formula	space group	theory	bulk modulus [GPa]	measured
B8 AlP	-	GFN1-xTB (tight binding)	85	AlP (F-43m): bulk modulus 95 GPa
TiHfCN	P4/mmm, no. 123	r²SCAN	262	-
Hf₂ZrC₂N	P3m1, no. 156	PET-OMat-S (machine-learned potential)	236	-
Ni₅Pd	P3̄m1, no. 164	MACE-MPA-0 (machine-learned potential)	192	-
fcc Pt	-	vdW-DF-cx	278	bulk modulus 278.3 GPa (fcc)
RuCu₄	R3̄m, no. 166	PET-OMat-S (machine-learned potential)	164	-
NaPdGa₆	P4/mmm, no. 123	MACE-MPA-0 (machine-learned potential)	50	-
Si₃C₂Ge	P3m1, no. 156	PET-MAD-S 1.6 (machine-learned potential)	148	-